Computed values

Compound, Space group, System, Method, Remark, Result
magnesium-doped GaP (F-43m) with a dopant concentration of 7.7×10²⁰ atoms/cm³ (3.12% of the gallium replaced), -, "periodic array of neutral dopants, at the undoped r2SCAN lattice, no spin-orbit coupling", r2SCAN, not checked against measurements, VBM position above E_F 0.200 eV; depth of the Fermi level below the CBM 2.039 eV
4H-silicon carbide, P6_3mc, "Sc_Si-V_C pair, 4H polytype, charge 0, spin 1/2, on the hexagonal site of C and the quasi-cubic site of Si, about Cs symmetry, nucleus: Si with 4 C at 1.88 to 1.91 Å, 3.0 Å from the atom with the most spin", r2SCAN on HSE06 geometries, the isotropic part lacks core polarization, ²⁹Si isotropic hyperfine coupling constant -32.4 MHz; ²⁹Si anisotropic hyperfine parameter b (with A∥ = a + 2b) -3.49 MHz
layered hexagonal (held flat) Al0.75Sc0.25N with Mg on 4.17% of the cation sites and Zr on 4.17% of the cation sites, -, "stress-free, one quasi-random Al32Sc12Zr2Mg2N48 cell", r2SCAN, not checked against measurements, lattice constant a 3.430 Å; c-axis lattice parameter 4.297 Å
diamond cubic Si, Fd-3m, "Se on Si's site next to interstitial Cl, charge 0, spin 1/2, about Cs symmetry, nucleus: Se with 3 Si at 2.41 to 2.47 Å and 1 Cl at 2.69 Å, part of the defect, 2.46 Å from the atom with the most spin", r2SCAN on HSE06 geometries, probably depends on the cell's size; sensitive to the k-mesh, Voronoi spin population of the atom 0.034 electrons
zinc-blende BP, F-43m, Br on P's site, r2SCAN with HSE06 band edges, a further charge may be stable, highest thermodynamically stable charge state 2 e; lowest stable charge state 0.00 e
"H atom transfer from adsorbed CH3C to the Al-terminated NiAl(100) surface, leaving CH2C*", -, -, rev-vdW-DF2, this method missed its lab check, activation energy from the adsorbed reactant 1.30 eV
orthorhombic Hf0.5Zr0.5O2(100) on amorphous SiO2, -, Si atom (bonded to 4 O at 1.59 to 1.80 Å; 2.7 Å from the defect's centre; 4.5 Å into the amorphous SiO2 from the interface) at an O vacancy (charge +2; 5.7 Å into the amorphous SiO2 from the interface) in a stack, HSE06, one small model of the interface; the alloy is an ordered stand-in; includes a wider rearrangement of the stack, ground-state intrinsic atomic orbital charge q_IAO of Si 1.85 e
hexagonal gallium nitride, -, "Ca_Ga-V_Ga pair, net spin 1 μB at charge +1 and 0 μB at charge 0", r2SCAN, the same atoms are lower as another defect; such values missed their lab check, "Franck–Condon relaxation energy in charge state +1 after a vertical transition from charge state 0 0.38 eV; Huang–Rhys factor S for relaxation in charge state +1 from the geometry of charge state 0 10; 1D effective phonon energy ħΩ, charge +1, +1/0 CCD 26 meV; Franck–Condon relaxation energy in charge state 0 after a vertical transition from charge state +1 0.52 eV; Huang–Rhys factor S for relaxation in charge state 0 from the geometry of charge state +1 14; 1D effective phonon energy ħΩ, charge 0, +1/0 CCD 31 meV"
Os (osmium), P6_3/mmc, "brittle cleavage parallel to the (0001) crystallographic plane, cut between atomic planes 2.16 Å apart", r2SCAN, not checked against measurements, work of cleavage into two relaxed (1×1) surfaces 6.45 J/m^2; ideal work of separation W_sep to create two unrelaxed surfaces 6.67 J/m^2; critical cleavage stress σ_c for rigid separation 49.0 GPa; opening displacement at peak traction 0.45 Å; unrelaxed cleavage energy per broken bond 0.90 eV
bare Ru(0001), -, "band of the rock of CH3 bonded to Ru and Si (the 2nd highest in wavenumber of 3 such; one mode per cell) at the reacting site after the step SiHMe3 → SiMe3* + H*, 1.0 nm² cell", PBEsol, not checked against measurements; the product may have lower forms, absolute IR intensity A per cell (E-field perpendicular to the surface) 0.1 km/mol
amorphous indium gallium zinc oxide with an atomic ratio of In:Ga:Zn = 1:3:2, -, "Ga atom (with a share of the trapped electrons; neighbours O at 1.86, 1.87 and 1.89 Å; nearest metal In at 2.54 Å; 3.36 Å from the defect) at interstitial H (charge -1; as a hydroxyl; nearest metals Ga at 2.4 Å, Ga at 2.7 Å, Ga at 2.7 Å, In at 2.7 Å and In at 2.8 Å)", r2SCAN, "such values missed their lab check; a learned potential made the glass; metals trap two of the electrons, and in HSE06 such forms are almost never as stable as charge +1", nuclear quadrupole coupling constant C_Q of ⁷¹Ga -13.7 MHz; η (EFG) 0.68
amorphous InGaO_x (In/Ga = 1/1), -, "Ga atom (neighbours O at 1.84 and 1.92 Å; H at 1.63 Å; nearest metal In at 2.88 Å; 1.63 Å from the defect) with the most spin in its sphere at an O vacancy holding one H (charge 0; as H on metal; the missing O was bonded to 3 In and 1 Ga; nearest metals Ga at 1.7 Å, In at 2.2 Å, In at 2.7 Å, In at 2.8 Å and Ga at 3.5 Å)", HSE06 on r2SCAN geometries, a learned potential made the glass; this form is never the stable one in HSE06, s-like net spin within the atom's PAW radius 0.113 electrons; p-electron spin moment of the atom within its PAW sphere 0.121 electrons; net spin of d character in the atom's projector augmented-wave sphere 0.009 electrons
inward diffusion of O on ferromagnetic Co (0001), -, "the most weakly bound atom of an adsorbed layer of 4.2 O atoms/nm² (2 per cell), with the others left on the surface, from its most stable site up to 2.15 Å deep to that 2.15 to 4.3 Å deep", rev-vdW-DF2 + harmonic transition-state theory, not checked against measurements; a lower route may have been missed, log10 of the rate coefficient in 1/s at 200 °C -3.5; log10 of the rate coefficient in 1/s at 300 °C -0.7; log10 of the rate coefficient in 1/s at 400 °C 1.3
amorphous indium gallium zinc oxide with an atomic ratio of In:Ga:Zn = 1:1:4, -, "O atom (bonded to 1 In and 2 Zn; 2.73 Å from the defect) at interstitial H (charge -1; as a hydroxyl; nearest metals Zn at 2.5 Å, Zn at 2.5 Å, Zn at 2.5 Å, Zn at 2.8 Å and Ga at 3.2 Å)", r2SCAN, "such values missed their lab check; a learned potential made the glass; it may ionize in a larger cell; metals trap two of the electrons, and in HSE06 such forms are almost never as stable as charge +1", ¹⁷O quadrupolar coupling constant C_Q 3.95 MHz; η (EFG) 0.85
clean (111) surface of rhodium, -, "band of the bend of CH bonded to two C and Rh (the 5th highest in wavenumber of 6 such; 2 modes per cell) at the reacting site before the step C5H5* + H* → CpH (earlier: CpH dissociates at a bond to H), 1.0 nm² cell", r2SCAN+rVV10, such values missed their lab check in r2SCAN+rVV10, mean harmonic wavenumber weighted by IR intensity 898 cm-1
amorphous In-Ga-Zn oxide (In:Ga:Zn = 2:3:1), -, "O atom (bonded to 1 In and 2 Ga; 3.47 Å from the defect) at an O vacancy holding two H (charge 0; as two H on metals; the missing O was bonded to 1 In and 2 Ga; nearest metals Ga at 1.8 Å, In at 2.2 Å, Ga at 2.4 Å, Ga at 3.4 Å and Ga at 3.8 Å)", HSE06 on r2SCAN geometries, such values missed their lab check; a learned potential made the glass, ¹⁷O quadrupolar coupling constant C_Q 5.14 MHz